r2SCAN run on simple cubic Bi [Pm-3m] finished: C44 = 7.74 GPa, ν (Hill average) = 0.324 [observed: Bi (rhombohedral): Poisson's ratio = 0.33 (polycrystal, derived from measured elastic moduli)]
MACE-MPA-0 (machine-learned potential) run on YSc2Ga2N5 [R3m] finished: C44 = 77.64 GPa, ν (Hill average) = 0.303, speed of sound (longitudinal, polycrystalline) = 7.111 km/s, S-wave velocity of the polycrystalline material = 3.778 km/s, elastic Debye temperature θ_D = 559.6 K